Computed values

r2SCAN+rVV10 gives Ca3GaAs3 (space group Pnma) a volume of 24 Å³/atom.